r2SCAN+rVV10 run on a-Si3N4 with 4.3 NH2/nm² and 4.3 NH/nm², reaction [C5HF6O2]* + Hf(NMe2)4 → NMe2* + [C5HF6O2]Hf(NMe2)3 (Hf(NMe2)4 = tetrakis(dimethylamido)hafnium) at a full inhibitor layer of hexafluoroacetylacetone (enol) (bound by Hhfac + NH2* → C5HO2F6* + NH3; 1.7 per nm²), cell footprint 1.16 nm² (remark: one patch of a glass that a learned potential made; the slab has a lower form) finished: Bader charge on the reacting Si atom in the transition state = 3.11 e, Bader charge on the reacting O atom in the transition state = -1.37 e, Bader charge on the reacting Hf atom in the transition state = 2.46 e, Bader charge on the reacting N atom in the transition state = -1.21 e
r2SCAN+rVV10 run on α-cristobalite SiO2(101) with 4.9 single Si-OH groups per nm², etch step (*NH)(*O)2SiF + HF(g) + HF(g) → (*O)2SiF2···*NH2 + HF(g) (HF adding across the Si-N back bond, with a second HF as the proton's relay; NH in place of one of the site's O neighbours), simulation cell with a 1.63 nm² cross-section parallel to the surface finished: Bader charge on the reacting Si atom in the transition state = 3.34 e, Bader charge on the reacting N atom in the transition state = -1.76 e